Relaxed structures from a DFT study of an Al vacancy near the interface of pseudomorphic Al0.5Ga0.5N on GaN(0001)

They can include metastable forms and reference structures, such as a clean host or a free molecule. Learned potentials proposed many of the starting structures, and made any amorphous part.

A periodic cell (Al79Ga240N320, charge +1), relaxed in HSE06:
639
Lattice="12.7344 11.0283 0 -12.7344 11.0283 0 0 0 25.6158" pbc="T T T"
N 0.001 1.839 0.728
N -4.778 4.594 0.682
N -1.591 4.597 0.728
N 1.589 4.594 0.684
N 4.777 4.597 0.729
N -6.37 7.351 0.683
N -3.183 7.354 0.727
N -0.003 7.352 0.683
N 3.185 7.354 0.727
N 6.364 7.351 0.682
N -11.142 10.111 0.728
N -7.962 10.108 0.684
N -4.774 10.111 0.728
N -1.595 10.109 0.682
N 1.593 10.111 0.726
N 4.772 10.109 0.682
N 7.96 10.111 0.727
N 11.14 10.108 0.684
N -9.554 12.865 0.683
N -6.366 12.868 0.729
N -3.186 12.866 0.682
N 0.001 12.868 0.726
N 3.181 12.866 0.681
N 6.368 12.868 0.727
N 9.548 12.866 0.684
N -4.778 15.623 0.682
N -1.591 15.625 0.726
N 1.589 15.623 0.682
N 4.777 15.625 0.727
N -3.183 18.382 0.727
N -0.003 18.379 0.684
N 3.185 18.382 0.728
Ga -3.19 3.674 1.337
Ga 3.178 3.674 1.338
Ga -4.781 6.431 1.336
Ga 1.586 6.432 1.337
Ga -6.372 9.187 1.337
Ga -3.179 9.194 1.349
Ga -0.006 9.189 1.336
Ga 3.188 9.194 1.349
Ga 6.361 9.188 1.336
Ga -7.965 11.945 1.338
Ga -1.597 11.945 1.335
Ga 4.769 11.945 1.335
Ga 11.136 11.945 1.338
Ga 1.596 11.951 1.349
Ga -3.189 14.702 1.336
Ga 0.004 14.707 1.349
Ga 3.178 14.701 1.335
Ga 6.371 14.707 1.349
Ga -4.781 17.459 1.336
Ga 1.586 17.458 1.337
Ga -0.006 20.215 1.338
Ga 0.004 3.68 1.351
Ga -1.588 6.437 1.35
Ga 4.78 6.437 1.35
Ga -9.547 9.193 1.351
Ga 9.554 9.193 1.351
Ga -11.139 11.95 1.352
Ga -4.77 11.951 1.35
Ga 7.962 11.95 1.35
Ga -6.362 14.708 1.351
Ga -1.588 17.464 1.35
Ga 4.78 17.464 1.35
N -3.186 3.675 3.297
N 0.001 3.677 3.306
N 3.181 3.675 3.297
N -4.778 6.432 3.296
N -1.591 6.435 3.304
N 1.589 6.432 3.297
N 4.776 6.435 3.304
N -9.55 9.192 3.305
N -6.37 9.19 3.297
N -3.182 9.192 3.304
N -0.003 9.19 3.295
N 3.185 9.192 3.303
N 6.364 9.19 3.296
N 9.552 9.192 3.305
N -11.142 11.949 3.306
N -7.962 11.947 3.297
N -4.774 11.949 3.304
N -1.594 11.947 3.295
N 1.593 11.949 3.303
N 4.773 11.947 3.295
N 7.96 11.949 3.304
N 11.14 11.947 3.297
N -6.366 14.706 3.305
N -3.186 14.704 3.295
N 0.001 14.706 3.303
N 3.181 14.704 3.295
N 6.368 14.706 3.304
N -4.778 17.461 3.296
N -1.591 17.463 3.304
N 1.589 17.461 3.297
N 4.776 17.463 3.304
N -0.003 20.218 3.297
Ga -0.002 1.838 3.933
Ga -4.776 4.596 3.934
Ga -1.594 4.595 3.931
Ga 1.592 4.596 3.935
Ga 4.774 4.595 3.931
Ga -6.367 7.353 3.934
Ga -3.186 7.352 3.931
Ga 0 7.354 3.934
Ga 3.182 7.353 3.931
Ga 6.367 7.353 3.934
Ga -11.145 10.109 3.933
Ga -7.959 10.11 3.935
Ga -4.777 10.109 3.931
Ga -1.592 10.111 3.934
Ga 1.59 10.11 3.93
Ga 4.775 10.111 3.934
Ga 7.957 10.109 3.931
Ga 11.142 10.11 3.935
Ga -9.551 12.867 3.936
Ga -6.369 12.866 3.931
Ga -3.183 12.867 3.934
Ga -0.002 12.866 3.93
Ga 3.183 12.867 3.934
Ga 6.365 12.866 3.931
Ga 9.55 12.867 3.935
Ga -4.775 15.624 3.934
Ga -1.593 15.623 3.931
Ga 1.592 15.623 3.934
Ga 4.773 15.623 3.931
Ga -3.186 18.38 3.931
Ga 0 18.381 3.935
Ga 3.182 18.38 3.931
N -0.001 1.838 5.893
N -4.776 4.596 5.892
N -1.593 4.595 5.891
N 1.591 4.596 5.894
N 4.774 4.595 5.891
N -6.368 7.352 5.892
N -3.185 7.352 5.89
N -0.001 7.353 5.891
N 3.182 7.353 5.89
N 6.367 7.353 5.892
N -11.144 10.11 5.893
N -7.96 10.11 5.894
N -4.776 10.109 5.89
N -1.593 10.11 5.891
N 1.59 10.11 5.89
N 4.774 10.11 5.891
N 7.957 10.109 5.89
N 11.142 10.11 5.894
N -9.552 12.867 5.894
N -6.369 12.866 5.891
N -3.184 12.867 5.891
N -0.001 12.866 5.89
N 3.183 12.867 5.891
N 6.366 12.866 5.89
N 9.55 12.867 5.893
N -4.776 15.624 5.892
N -1.593 15.623 5.89
N 1.591 15.623 5.892
N 4.774 15.623 5.89
N -3.185 18.38 5.89
N -0.001 18.381 5.893
N 3.182 18.38 5.891
Ga -3.185 3.677 6.522
Ga -0.002 3.677 6.523
Ga 3.183 3.677 6.523
Ga -4.776 6.433 6.523
Ga -1.593 6.434 6.522
Ga 1.591 6.436 6.521
Ga 4.774 6.434 6.522
Ga -9.552 9.189 6.523
Ga -6.367 9.19 6.521
Ga -3.184 9.19 6.522
Ga -0.001 9.192 6.523
Ga 3.182 9.191 6.522
Ga 6.366 9.191 6.523
Ga 9.548 9.19 6.522
Ga -11.144 11.947 6.524
Ga -7.959 11.948 6.523
Ga -4.776 11.947 6.522
Ga -1.592 11.948 6.523
Ga 1.59 11.948 6.523
Ga 4.774 11.948 6.523
Ga 7.957 11.947 6.522
Ga 11.141 11.948 6.523
Ga -6.368 14.705 6.521
Ga -3.184 14.705 6.523
Ga -0.001 14.704 6.523
Ga 3.183 14.704 6.523
Ga 6.365 14.704 6.523
Ga -4.776 17.462 6.523
Ga -1.594 17.461 6.522
Ga 1.591 17.46 6.522
Ga 4.774 17.461 6.522
Ga -0.001 20.218 6.523
N -3.185 3.677 8.481
N -0.002 3.676 8.485
N 3.183 3.676 8.484
N -4.776 6.433 8.481
N -1.593 6.434 8.483
N 1.591 6.436 8.48
N 4.774 6.435 8.483
N -9.553 9.189 8.485
N -6.366 9.189 8.48
N -3.185 9.191 8.483
N -0.001 9.192 8.481
N 3.182 9.191 8.483
N 6.365 9.191 8.481
N 9.548 9.189 8.482
N -11.144 11.947 8.488
N -7.96 11.948 8.484
N -4.776 11.947 8.482
N -1.592 11.948 8.481
N 1.59 11.948 8.483
N 4.774 11.948 8.481
N 7.957 11.947 8.483
N 11.141 11.948 8.484
N -6.368 14.705 8.482
N -3.185 14.704 8.481
N -0.001 14.704 8.483
N 3.183 14.704 8.481
N 6.366 14.704 8.483
N -4.777 17.462 8.481
N -1.594 17.461 8.483
N 1.591 17.46 8.481
N 4.775 17.461 8.483
N -0.001 20.218 8.484
Ga -0.003 1.838 9.114
Ga -4.777 4.596 9.112
Ga -1.597 4.597 9.112
Ga 1.591 4.6 9.106
Ga 4.776 4.597 9.111
Ga -6.367 7.352 9.111
Ga -3.186 7.353 9.114
Ga 0 7.355 9.111
Ga 3.181 7.354 9.114
Ga 6.367 7.354 9.111
Ga -11.145 10.107 9.114
Ga -7.957 10.107 9.106
Ga -4.777 10.109 9.114
Ga -1.592 10.111 9.112
Ga 1.589 10.11 9.115
Ga 4.775 10.111 9.112
Ga 7.955 10.109 9.114
Ga 11.14 10.108 9.107
Ga -9.55 12.867 9.111
Ga -6.366 12.867 9.11
Ga -3.182 12.867 9.111
Ga -0.002 12.866 9.115
Ga 3.183 12.867 9.112
Ga 6.364 12.866 9.114
Ga 9.548 12.868 9.109
Ga -4.775 15.624 9.111
Ga -1.594 15.622 9.114
Ga 1.592 15.622 9.112
Ga 4.773 15.621 9.114
Ga -3.187 18.379 9.114
Ga -0.001 18.378 9.11
Ga 3.182 18.376 9.112
N -0.004 1.837 11.084
N -4.775 4.596 11.071
N -1.599 4.597 11.075
N 1.591 4.602 11.064
N 4.775 4.597 11.073
N -6.365 7.352 11.07
N -3.188 7.352 11.076
N 0 7.356 11.07
N 3.18 7.353 11.076
N 6.369 7.355 11.07
N -11.146 10.107 11.084
N -7.954 10.107 11.064
N -4.778 10.108 11.076
N -1.591 10.111 11.07
N 1.588 10.109 11.076
N 4.776 10.111 11.07
N 7.954 10.108 11.076
N 11.139 10.108 11.066
N -9.55 12.868 11.079
N -6.366 12.867 11.072
N -3.181 12.868 11.07
N -0.003 12.865 11.076
N 3.184 12.868 11.071
N 6.362 12.865 11.076
N 9.548 12.869 11.069
N -4.774 15.625 11.071
N -1.596 15.62 11.076
N 1.593 15.624 11.071
N 4.772 15.62 11.076
N -3.188 18.378 11.076
N 0 18.377 11.069
N 3.181 18.375 11.075
Ga -3.189 3.676 11.71
Ga -0.001 3.687 11.689
Ga 3.181 3.688 11.694
Ga -4.778 6.431 11.711
Ga -1.592 6.438 11.698
Ga 1.588 6.438 11.71
Ga 4.777 6.439 11.698
Ga -9.543 9.185 11.689
Ga -6.366 9.186 11.709
Ga -3.181 9.193 11.7
Ga -0.003 9.192 11.711
Ga 3.184 9.194 11.7
Ga 6.362 9.19 11.711
Ga 9.546 9.188 11.699
Ga -11.143 11.947 11.691
Ga -7.951 11.941 11.694
Ga -4.771 11.948 11.698
Ga -1.594 11.946 11.711
Ga 1.592 11.949 11.701
Ga 4.77 11.946 11.711
Ga 7.956 11.948 11.698
Ga 11.13 11.942 11.7
Ga -6.365 14.706 11.698
Ga -3.187 14.702 11.711
Ga 0 14.704 11.701
Ga 3.18 14.702 11.712
Ga 6.368 14.704 11.7
Ga -4.78 17.46 11.711
Ga -1.594 17.459 11.699
Ga 1.588 17.457 11.71
Ga 4.778 17.459 11.699
Ga -0.011 20.211 11.7
N 0.031 3.703 13.646
N -9.513 9.204 13.646
N -3.213 3.659 13.682
N 3.151 3.671 13.663
N -4.804 6.415 13.681
N 1.56 6.421 13.681
N -1.562 6.456 13.656
N 4.805 6.455 13.655
N -6.395 9.17 13.681
N -3.153 9.21 13.656
N -0.031 9.176 13.681
N 3.212 9.211 13.657
N 6.334 9.174 13.68
N 9.576 9.205 13.657
N -7.98 11.922 13.663
N -1.622 11.931 13.68
N 4.743 11.931 13.68
N 11.104 11.924 13.67
N -11.114 11.964 13.686
N -4.743 11.964 13.655
N 1.621 11.966 13.657
N 7.986 11.964 13.655
N -6.34 14.721 13.658
N -3.216 14.686 13.68
N 0.029 14.722 13.657
N 3.153 14.687 13.681
N 6.398 14.721 13.657
N -4.809 17.443 13.681
N 1.561 17.444 13.682
N -1.565 17.476 13.656
N 4.809 17.476 13.656
N -0.04 20.197 13.67
Ga -0.008 1.844 14.223
Ga -11.142 10.1 14.223
Al -9.537 12.875 14.189
Al -4.778 4.594 14.26
Ga -1.594 4.605 14.268
Al 1.589 4.603 14.252
Ga 4.779 4.604 14.267
Al -6.366 7.348 14.259
Ga -3.183 7.357 14.272
Al -0.003 7.358 14.259
Ga 3.185 7.359 14.271
Al 6.365 7.355 14.259
Al -7.955 10.105 14.252
Ga -4.77 10.111 14.271
Al -1.593 10.111 14.26
Ga 1.593 10.114 14.274
Al 4.772 10.111 14.26
Ga 7.956 10.111 14.272
Al 11.134 10.104 14.251
Ga -6.359 12.867 14.267
Al -3.182 12.866 14.259
Ga 0.002 12.868 14.274
Al 3.18 12.866 14.261
Ga 6.365 12.867 14.273
Al 9.542 12.866 14.255
Al -4.777 15.623 14.26
Ga -1.591 15.621 14.273
Al 1.59 15.62 14.261
Ga 4.778 15.62 14.273
Ga -3.185 18.378 14.272
Al -0.006 18.373 14.255
Ga 3.19 18.374 14.268
N -0.251 2.016 16.148
N -11.115 9.804 16.148
N -9.319 13.002 16.071
N -4.811 4.577 16.159
N -1.583 4.641 16.231
N 1.558 4.59 16.159
N 4.814 4.633 16.231
N -6.397 7.329 16.159
N -0.035 7.341 16.159
N 6.337 7.34 16.157
N -3.161 7.379 16.233
N 3.213 7.376 16.233
N -7.983 10.085 16.159
N -4.744 10.128 16.233
N -1.624 10.093 16.159
N 1.62 10.129 16.234
N 4.741 10.093 16.158
N 7.983 10.126 16.233
N 11.098 10.084 16.157
N -3.21 12.847 16.157
N 3.148 12.847 16.158
N -6.317 12.884 16.231
N 0.029 12.882 16.233
N 6.387 12.881 16.233
N 9.491 12.851 16.156
N -4.808 15.605 16.158
N -1.567 15.631 16.233
N 1.558 15.6 16.159
N 4.806 15.629 16.233
N -0.044 18.336 16.156
N -3.159 18.392 16.234
N 3.226 18.366 16.231
Ga -3.201 3.676 16.803
Ga 3.177 3.744 16.828
Al -0.01 3.772 16.824
Ga -4.782 6.427 16.803
Al -1.597 6.462 16.8
Ga 1.583 6.454 16.805
Al 4.785 6.455 16.799
Al -9.474 9.134 16.824
Ga -6.356 9.174 16.805
Al -3.176 9.199 16.799
Ga -0.009 9.194 16.804
Al 3.187 9.2 16.799
Ga 6.353 9.189 16.803
Al 9.536 9.182 16.799
Ga -7.905 11.909 16.828
Al -4.753 11.949 16.799
Ga -1.596 11.943 16.803
Ga 4.759 11.943 16.803
Al 7.942 11.947 16.8
Ga 11.06 11.908 16.825
Al 1.596 11.952 16.799
Al -6.358 14.711 16.797
Ga -3.194 14.695 16.803
Al 0.004 14.704 16.798
Ga 3.174 14.695 16.803
Al 6.372 14.702 16.799
Al -1.6 17.446 16.799
Ga 1.583 17.444 16.803
Al 4.795 17.442 16.799
Ga -4.789 17.454 16.803
Ga -0.075 20.166 16.825
N 0.033 3.709 18.702
N -1.559 6.46 18.694
N 4.809 6.459 18.694
N -9.507 9.203 18.701
N -3.15 9.213 18.694
N 3.216 9.212 18.694
N 9.582 9.209 18.694
N -4.737 11.966 18.694
N 1.625 11.968 18.693
N 7.987 11.966 18.694
N -6.334 14.725 18.693
N 0.033 14.724 18.693
N 6.402 14.722 18.694
N -1.563 17.476 18.694
N 4.814 17.476 18.694
N -3.215 3.658 18.763
N 3.154 3.67 18.769
N -4.806 6.415 18.763
N 1.559 6.418 18.764
N -6.398 9.171 18.764
N -0.032 9.175 18.763
N 6.334 9.174 18.763
N -7.98 11.926 18.769
N -1.622 11.93 18.763
N 4.741 11.929 18.763
N 11.097 11.924 18.768
N -3.217 14.685 18.762
N 3.152 14.686 18.763
N -4.81 17.443 18.762
N 1.559 17.443 18.763
N -0.044 20.191 18.768
N -11.115 11.964 18.954
Ga -0.048 1.873 19.346
Al -4.785 4.593 19.334
Ga -1.598 4.615 19.343
Al 1.586 4.603 19.35
Ga 4.797 4.616 19.341
Al -6.371 7.346 19.336
Ga -3.178 7.363 19.337
Al -0.007 7.355 19.336
Ga 3.192 7.364 19.337
Al 6.362 7.353 19.335
Ga -11.137 10.051 19.346
Al -7.956 10.102 19.35
Ga -4.764 10.114 19.338
Al -1.597 10.108 19.334
Ga 1.599 10.117 19.335
Al 4.767 10.108 19.334
Ga 7.962 10.114 19.337
Al 11.126 10.1 19.349
Ga -6.34 12.877 19.341
Al -3.185 12.863 19.335
Ga 0.009 12.871 19.335
Al 3.176 12.863 19.334
Ga 6.369 12.871 19.337
Al 9.527 12.867 19.34
Al -4.779 15.622 19.334
Ga -1.585 15.622 19.336
Al 1.585 15.615 19.334
Ga 4.784 15.622 19.337
Ga -3.179 18.382 19.337
Al -0.012 18.36 19.339
Ga 3.197 18.365 19.342
Al -9.499 12.897 19.354
N -4.811 4.575 21.226
N 1.556 4.577 21.233
N -6.403 7.332 21.227
N -0.036 7.333 21.227
N 6.332 7.333 21.226
N -7.993 10.088 21.233
N -1.628 10.09 21.226
N 4.739 10.09 21.226
N 11.105 10.088 21.233
N -3.219 12.846 21.226
N 3.148 12.847 21.225
N 9.513 12.847 21.228
N -9.579 12.851 21.235
N -4.811 15.603 21.225
N 1.556 15.603 21.225
N -0.037 18.358 21.227
N 0.021 1.86 21.302
N -1.564 4.616 21.297
N 4.806 4.615 21.297
N -3.155 7.371 21.296
N 3.213 7.371 21.296
N -11.114 10.117 21.302
N -4.746 10.128 21.296
N 1.622 10.128 21.295
N 7.989 10.127 21.296
N -6.335 12.885 21.297
N 0.03 12.884 21.295
N 6.396 12.884 21.296
N -1.563 15.64 21.295
N 4.806 15.64 21.295
N -3.154 18.398 21.295
N 3.214 18.395 21.297
Ga -3.197 3.672 21.87
Al 0.002 3.688 21.876
Ga 3.174 3.682 21.877
Ga -4.785 6.427 21.867
Al -1.588 6.441 21.87
Ga 1.581 6.435 21.871
Al 4.781 6.441 21.87
Al -9.54 9.187 21.876
Ga -6.373 9.181 21.871
Al -3.177 9.195 21.869
Ga -0.011 9.187 21.866
Al 3.188 9.196 21.868
Ga 6.355 9.186 21.867
Al 9.551 9.191 21.872
Ga -7.96 11.938 21.877
Ga -1.601 11.942 21.866
Ga 4.763 11.942 21.866
Al 7.96 11.95 21.87
Ga 11.122 11.939 21.877
Al -11.139 11.95 21.866
Al -4.767 11.95 21.87
Al 1.596 11.951 21.867
Al -6.36 14.71 21.871
Ga -3.194 14.698 21.867
Al 0.005 14.707 21.867
Ga 3.173 14.698 21.866
Al 6.372 14.707 21.868
Ga -4.787 17.456 21.867
Al -1.59 17.461 21.869
Ga 1.581 17.452 21.87
Al 4.783 17.461 21.87
Ga -0.018 20.205 21.876
N -3.218 3.657 23.825
N 0.034 3.698 23.765
N 3.149 3.658 23.828
N -4.81 6.414 23.823
N 1.557 6.415 23.825
N -1.557 6.454 23.762
N 4.81 6.454 23.762
N -9.516 9.21 23.765
N -6.401 9.171 23.825
N -3.149 9.211 23.761
N -0.035 9.171 23.823
N 3.218 9.211 23.761
N 6.333 9.171 23.823
N 9.585 9.21 23.763
N -7.993 11.928 23.828
N -1.626 11.928 23.823
N 4.741 11.928 23.823
N 11.107 11.928 23.827
N -11.109 11.968 23.758
N -4.741 11.968 23.762
N 1.626 11.968 23.76
N 7.993 11.968 23.762
N -6.333 14.725 23.763
N -3.218 14.685 23.823
N 0.035 14.725 23.76
N 3.149 14.685 23.823
N 6.402 14.725 23.761
N -4.81 17.442 23.823
N 1.557 17.442 23.824
N -1.558 17.482 23.762
N 4.81 17.482 23.762
N -0.035 20.199 23.827
Ga 0.005 1.842 24.395
Al -4.781 4.594 24.401
Ga -1.589 4.6 24.395
Al 1.587 4.596 24.405
Ga 4.782 4.601 24.396
Al -6.371 7.349 24.402
Ga -3.179 7.357 24.393
Al -0.005 7.352 24.402
Ga 3.189 7.358 24.394
Al 6.363 7.351 24.401
Ga -11.138 10.113 24.395
Al -7.962 10.106 24.405
Ga -4.769 10.113 24.394
Al -1.596 10.108 24.4
Ga 1.597 10.114 24.392
Al 4.771 10.108 24.4
Ga 7.963 10.113 24.394
Al 11.136 10.106 24.405
Al -9.556 12.864 24.403
Ga -6.36 12.871 24.396
Al -3.187 12.865 24.401
Ga 0.005 12.87 24.391
Al 3.179 12.864 24.4
Ga 6.371 12.87 24.392
Al 9.544 12.865 24.404
Al -4.779 15.622 24.401
Ga -1.587 15.626 24.392
Al 1.587 15.62 24.401
Ga 4.78 15.626 24.392
Ga -3.179 18.383 24.394
Al -0.005 18.376 24.404
Ga 3.189 18.381 24.395
